{"formula": "Al4P3As", "sg": "Amm2, No. 38", "xc": "r²SCAN", "unit-cell edge length a [Å]": 3.908, "unit-cell parameter b [Å]": 7.817, "lattice constant c [Å]": 11.05}
{"formula": "MgZnCd8Se10", "sg": "Pm, No. 6", "xc": "PBEsol", "directionally averaged hole effective mass (harmonic mean) [m0]": 0.168}
{"formula": "Au2CuSn3", "sg": "P-3m1, No. 164", "xc": "PBEsol", "average DOS within approximately ±0.4 eV of the Fermi level [states/eV per atom]": 0.327}
{"formula": "TaNbO5", "sg": "P2_1/m, No. 11", "case": "(0 1 0) surface plane, 9.6 Å film", "xc": "r²SCAN", "conduction band minimum below the vacuum level [eV]": 3.99}
{"formula": "rock-salt CsF", "sg": "Fm-3m", "case": "(110) surface, 8.5 Å film", "xc": "PBEsol", "ionisation energy [eV]": 5.19}
{"formula": "Mg3Zn5Te8", "sg": "Cm, No. 8", "xc": "r2SCAN+D3(BJ)-ATM", "ΔE_mix vs. P63mc MgTe and P63mc ZnTe [meV atom⁻¹]": 16.87}
{"formula": "rhombohedral moly disulfide", "case": "2D form, 1 layer", "xc": "LDA", "conduction band minimum below the vacuum level [eV]": 4.36, "measured": "MoS2 (P63/mmc): electron affinity = 4 eV"}
{"formula": "GaAl4As5", "sg": "R3m, No. 160", "xc": "PBE", "directionally averaged hole effective mass (harmonic mean) [m0]": 0.188, "VRH shear modulus G [GPa]": 40.03, "Hill-averaged Young's modulus [GPa]": 99.92}